Calculated properties

Task: estimate the r2SCAN and r2SCAN+rVV10 result for SrAl2Te4 (#97).
Answer: ordinary refractive index 2.472 and index of refraction for c-polarized light 2.755

Q: What does HSE06 with spin–orbit coupling give for holes in ZnSnSbAs (Cc)?
A: The S at carrier concentration 1e+18 cm⁻³ and T = 900 K is 116 μV K⁻¹, the S at carrier concentration 1e+19 cm⁻³ and T = 900 K is 338 μV K⁻¹, the S at carrier concentration 1e+20 cm⁻³ and T = 900 K is 187 μV K⁻¹ and the S at carrier concentration 1e+21 cm⁻³ and T = 900 K is 80 μV K⁻¹.

Q: What does r²SCAN give for hexagonal Mn5Si3 (P63/mcm) (at 600 K)?
A: The median free path ℓ of the phonons that carry heat is 11 nm, the median vg (heat carriers) is 3.4 km s⁻¹ and the median phonon scattering time for heat-carrying modes is 3.3 ps.

Task: estimate the PBEsol with spin–orbit coupling result for HfZr2N3 (#164).
Answer: plasma frequency 8.3 eV, square root of the mean-square Fermi velocity 0.98 ×10⁶ m/s, logarithmic average phonon frequency ω_log 31 meV, Allen–Dynes root-mean-square phonon frequency ω2 41 meV, λ⟨ω²⟩ 1100 meV² and phonon energy ħω where cumulative λ(ω) reaches λ/2 26 meV

Q: What does r2SCAN+rVV10 give for BaSn2IF5 (Pmma) (remark: has imaginary modes; without LO-TO splitting)?
A: The top zone-centre optical mode is 467 1/cm.

Task: estimate the r²SCAN result for CaNb2O4 (#57).
Answer: vibrational frequency with the highest IR intensity 636 1/cm, IIR of the strongest band 613 km/mol, IR intensity summed over all modes 3251 km/mol and highest polar LO phonon frequency 716 1/cm

Q: What does r2SCAN+rVV10 give for AgIn5S8 (#111) (calculated at 300 K)?
A: The median free path ℓ of the phonons that carry heat is 19 nm, the median vg (heat carriers) is 1.6 km s⁻¹ and the median phonon scattering time for heat-carrying modes is 12 ps.

Q: What does r2SCAN+rVV10 give for C4H4CuN4O6 (#53)?
A: The copper phonon band centre is 209 1/cm, the carbon phonon band centre is 863 1/cm, the oxygen phonon band centre is 465 1/cm, the nitrogen phonon band centre is 843 1/cm and the hydrogen phonon band centre is 1684 1/cm.